Calculated properties

Crystal	Space group	System	Theory	Remark	Density of electronic states g(E) within roughly 0.2 eV on either side of the Fermi level [states/eV per atom]
(1 0 1)-oriented InRu₂Y₃ surface	P4/mmm, No. 123	9.8 Å film	optB86b-vdW	-	0.627
(1 0 0)-oriented Pd₅Rh surface	Cmmm, No. 65	7.7 Å film	HSE06	doubtful	1.157
(0 1 0)-oriented AgAu₃Sr₂ surface	Cm, No. 8	7.1 Å film	r2SCAN	-	0.378
Ge₂MoZr₂	P4/mbm, No. 127	-	optPBE-vdW	-	0.348
YPd2Ga	Pnma	(110) surface, 7.6 Å film	r2SCAN+SOC	-	0.485
(0 0 1)-oriented AuCaGa surface	C2/m, No. 12	10.7 Å film	SCAN+rVV10	-	0.377
(3 1 1)-oriented Rh₃Ru surface	Pm3̄m, No. 221	9.1 Å film	optB88-vdW	-	1.524
(1 0 0)-oriented Ga₂VZn surface	I4̄m2, No. 119	7.3 Å film	r2SCAN	doubtful: the cells may differ in a second way, such as a distortion that only some of them made, so their differences needn't come from the stated change	0.736
(0 0 1)-oriented CoGeZr surface	Pnma, No. 62	3.6 Å film	HSE06	-	0.652
(1 0 0)-oriented BY surface	Cmcm, No. 63	8.8 Å film	LDA	-	0.694
Ru₂Y₃Zn	P4/mmm, No. 123	-	optB86b-vdW	-	0.646
(1 1 0)-oriented GaRu₄Sc₅ surface	P4/mmm, No. 123	9.1 Å film	HSE06	-	0.525